Calculated properties

When La<sub>2</sub>Rh<sub>4</sub>CuP<sub>3</sub> in P-4m2, no. 115 is calculated with r2SCAN, the C<sub>11</sub> is 229 GPa, the C<sub>12</sub> is 112 GPa, the C<sub>13</sub> is 134 GPa, the C<sub>33</sub> is 241 GPa, the C<sub>44</sub> is 71.8 GPa and the C<sub>66</sub> is 52.3 GPa.
We ran r2SCAN+rVV10 on Cu<sub>2</sub>FeGeTe<sub>4</sub> in I-42m, no. 121 and found that its C<sub>11</sub> is 77.0 GPa, its C<sub>12</sub> is 49.5 GPa, its C<sub>13</sub> is 46.0 GPa, its C<sub>33</sub> is 77.0 GPa, its C<sub>44</sub> is 31.3 GPa and its C<sub>66</sub> is 35.7 GPa.
We ran r2SCAN on CaLa<sub>2</sub>Ni<sub>4</sub>Ga<sub>2</sub> in C2/m, no. 12 and found that its C<sub>44</sub> is 40.8 GPa, its C<sub>55</sub> is 23.0 GPa, its C<sub>66</sub> is 12.6 GPa, its C<sub>15</sub> is -9.1 GPa, its C<sub>25</sub> is 1.5 GPa and its C<sub>35</sub> is 14.4 GPa.
When MnPtF<sub>6</sub> in R-3, no. 148 is calculated with r2SCAN+U, the C<sub>15</sub> is -3.5 GPa.
When Ni<sub>2</sub>Mn<sub>3</sub>Sb(PO<sub>4</sub>)<sub>6</sub> in P1, no. 1 is calculated with r2SCAN+U, the C<sub>45</sub> is -6.2 GPa, the C<sub>46</sub> is -10.5 GPa and the C<sub>56</sub> is -13.2 GPa.
We ran r2SCAN on Ti<sub>4</sub>PdAl in P4/mmm, no. 123 and found that its C<sub>11</sub> is 199 GPa, its C<sub>12</sub> is 97.9 GPa, its C<sub>13</sub> is 119 GPa, its C<sub>33</sub> is 150 GPa, its C<sub>44</sub> is 98.5 GPa and its C<sub>66</sub> is 78.4 GPa.
When CaNi<sub>5</sub> in P6/mmm, no. 191 is calculated with r2SCAN, the C<sub>11</sub> is 213 GPa, the C<sub>12</sub> is 87.6 GPa, the C<sub>13</sub> is 93.2 GPa, the C<sub>33</sub> is 294 GPa and the C<sub>44</sub> is 74.7 GPa.
When PdTi<sub>2</sub>Se<sub>4</sub> in C2/m, no. 12 is calculated with r2SCAN, the C<sub>46</sub> is -2.7 GPa.
When TiCu<sub>3</sub>Al in Cmcm, no. 63 is calculated with r2SCAN, the C<sub>44</sub> is 92.3 GPa, the C<sub>55</sub> is 28.9 GPa and the C<sub>66</sub> is 114 GPa.
When C2H7GdO8S in P-1 is calculated with r2SCAN+rVV10, the C<sub>24</sub> is -1.2 GPa, the C<sub>25</sub> is 7.4 GPa, the C<sub>26</sub> is 1.7 GPa, the C<sub>34</sub> is -0.5 GPa, the C<sub>35</sub> is 1.9 GPa and the C<sub>36</sub> is 1.5 GPa.
We ran r2SCAN+rVV10 on C<sub>30</sub>H<sub>22</sub>N<sub>4</sub>O<sub>8</sub> in P-1, no. 2 and found that its C<sub>24</sub> is 0.5 GPa, its C<sub>25</sub> is 0.6 GPa, its C<sub>26</sub> is -6.6 GPa, its C<sub>34</sub> is -18.0 GPa, its C<sub>35</sub> is 31.0 GPa and its C<sub>36</sub> is -9.9 GPa.
When MnPt<sub>5</sub>Cu<sub>2</sub> in I4/mmm, no. 139 is calculated with r2SCAN, the C<sub>11</sub> is 308 GPa, the C<sub>12</sub> is 181 GPa, the C<sub>13</sub> is 182 GPa, the C<sub>33</sub> is 271 GPa, the C<sub>44</sub> is 109 GPa and the C<sub>66</sub> is 102 GPa.
When NiP<sub>2</sub>O<sub>6</sub> in C2/c, no. 15 is calculated with r2SCAN+U, the C<sub>46</sub> is -14.3 GPa.
We ran r2SCAN+rVV10 on C10H18O6 in P21/c and found that its C<sub>11</sub> is 31.0 GPa, its C<sub>12</sub> is 7.0 GPa, its C<sub>13</sub> is 7.1 GPa, its C<sub>22</sub> is 30.0 GPa, its C<sub>23</sub> is 14.1 GPa and its C<sub>33</sub> is 38.9 GPa.
When K<sub>2</sub>Ta<sub>3</sub>Cl<sub>9</sub> in C2/m, no. 12 is calculated with r2SCAN+rVV10, the C<sub>46</sub> is -0.6 GPa.
When Ti<sub>4</sub>C<sub>2</sub>AsSe in P-6m2, no. 187 is calculated with r2SCAN, the C<sub>11</sub> is 308 GPa, the C<sub>12</sub> is 102 GPa, the C<sub>13</sub> is 112 GPa, the C<sub>33</sub> is 333 GPa and the C<sub>44</sub> is 153 GPa.
We ran r2SCAN+rVV10 on NiPtS<sub>4</sub> in C2/m, no. 12 and found that its C<sub>46</sub> is -29.3 GPa.
When ScMg<sub>5</sub>Pd<sub>4</sub> in P4/mmm, no. 123 is calculated with r2SCAN, the C<sub>11</sub> is 104 GPa, the C<sub>12</sub> is 83.5 GPa, the C<sub>13</sub> is 68.8 GPa, the C<sub>33</sub> is 101 GPa, the C<sub>44</sub> is 55.2 GPa and the C<sub>66</sub> is 54.9 GPa.
We ran r2SCAN+rVV10 on Y4AuTe2Se in P2/m and found that its C<sub>11</sub> is 113 GPa, its C<sub>12</sub> is 38.8 GPa, its C<sub>13</sub> is 50.1 GPa, its C<sub>22</sub> is 115 GPa, its C<sub>23</sub> is 53.0 GPa and its C<sub>33</sub> is 98.5 GPa.
We ran r2SCAN on Cs<sub>4</sub>Zn<sub>3</sub>F<sub>10</sub> in Cmce, no. 64 and found that its C<sub>44</sub> is 15.0 GPa, its C<sub>55</sub> is 17.2 GPa and its C<sub>66</sub> is 13.9 GPa.
We ran r2SCAN on Nb2Ni9Al in P4/mmm and found that its C<sub>11</sub> is 304 GPa, its C<sub>12</sub> is 178 GPa, its C<sub>13</sub> is 177 GPa, its C<sub>33</sub> is 297 GPa, its C<sub>44</sub> is 116 GPa and its C<sub>66</sub> is 120 GPa.
When YScAg<sub>6</sub> in C2/m, no. 12 is calculated with r2SCAN, the C<sub>46</sub> is 6.8 GPa.
We ran r2SCAN+U on Magnéli phase V<sub>6</sub>O<sub>11</sub> and found that its C<sub>24</sub> is -5.9 GPa, its C<sub>25</sub> is -5.1 GPa, its C<sub>26</sub> is 13.2 GPa, its C<sub>34</sub> is 20.7 GPa, its C<sub>35</sub> is -10.3 GPa and its C<sub>36</sub> is -13.0 GPa.
We ran r2SCAN on La<sub>2</sub>Rh<sub>7</sub> in R-3m, no. 166 and found that its C<sub>11</sub> is 246 GPa, its C<sub>12</sub> is 137 GPa, its C<sub>13</sub> is 110 GPa, its C<sub>33</sub> is 277 GPa, its C<sub>44</sub> is 49.7 GPa and its C<sub>14</sub> is 10.5 GPa.
We ran r2SCAN on La2MgCu4Si3 in P-4m2 and found that its C<sub>11</sub> is 180 GPa, its C<sub>12</sub> is 44.5 GPa, its C<sub>13</sub> is 72.8 GPa, its C<sub>33</sub> is 137 GPa, its C<sub>44</sub> is 66.7 GPa and its C<sub>66</sub> is 55.8 GPa.
We ran r2SCAN on Pt<sub>3</sub>In<sub>4</sub> in R-3m, no. 166 and found that its C<sub>11</sub> is 121 GPa, its C<sub>12</sub> is 104 GPa, its C<sub>13</sub> is 103 GPa, its C<sub>33</sub> is 170 GPa, its C<sub>44</sub> is 48.4 GPa and its C<sub>14</sub> is 6.5 GPa.
When AgB<sub>2</sub>PO<sub>6</sub> in C2/c, no. 15 is calculated with r2SCAN+rVV10, the C<sub>46</sub> is -6.0 GPa.
When Sr<sub>4</sub>Ca<sub>3</sub>Rh<sub>2</sub> in C2/m, no. 12 is calculated with r2SCAN, the C<sub>44</sub> is 5.5 GPa, the C<sub>55</sub> is 6.2 GPa, the C<sub>66</sub> is 20.0 GPa, the C<sub>15</sub> is 0.0 GPa, the C<sub>25</sub> is -2.8 GPa and the C<sub>35</sub> is 3.9 GPa.
When Tb<sub>3</sub>In<sub>5</sub>S<sub>12</sub> in P2<sub>1</sub>/m, no. 11 is calculated with r2SCAN, the C<sub>46</sub> is -2.8 GPa.
When Zr2PdIn in P4/mmm is calculated with r2SCAN, the C<sub>11</sub> is 148 GPa, the C<sub>12</sub> is 88.9 GPa, the C<sub>13</sub> is 102 GPa, the C<sub>33</sub> is 171 GPa, the C<sub>44</sub> is 65.6 GPa and the C<sub>66</sub> is 41.5 GPa.
We ran r2SCAN on ScIrSi in Pnma, no. 62 and found that its C<sub>44</sub> is 121 GPa, its C<sub>55</sub> is 110 GPa and its C<sub>66</sub> is 108 GPa.
When K<sub>4</sub>V<sub>2</sub>O<sub>3</sub>(SO<sub>4</sub>)<sub>4</sub> in P-1, no. 2 is calculated with r2SCAN, the C<sub>44</sub> is 10.6 GPa, the C<sub>55</sub> is 12.4 GPa, the C<sub>66</sub> is 9.6 GPa, the C<sub>14</sub> is 0.4 GPa, the C<sub>15</sub> is 2.2 GPa and the C<sub>16</sub> is 1.2 GPa.